{"compound": "YScAlN3", "space_group": "Cm, No. 8", "method": "PET-OMAD-S (machine-learned potential)", "remark": "without LO-TO splitting", "highest-frequency Γ mode without LO–TO splitting [cm-1]": 671}
{"compound": "Hf2SnGeO8", "space_group": "Immm, No. 71", "system": "P = 10 GPa", "method": "MACE-MPA-0 (machine-learned potential)", "remark": "without LO-TO splitting", "highest-frequency Γ mode without LO–TO splitting [cm-1]": 809}
{"compound": "B7N6As", "space_group": "I-4m2", "method": "SevenNet-l3i5 (machine-learned potential)", "remark": "doubtful: it relaxed to a cell whose proportions differ from the given one's by over 8%; without LO-TO splitting", "highest-frequency Γ mode without LO–TO splitting [cm-1]": 1102}
{"compound": "Ti2Ag", "space_group": "I4/mmm", "method": "PET-MAD-S 1.6 (machine-learned potential)", "remark": "without LO-TO splitting", "highest-frequency Γ mode without LO–TO splitting [cm-1]": 274}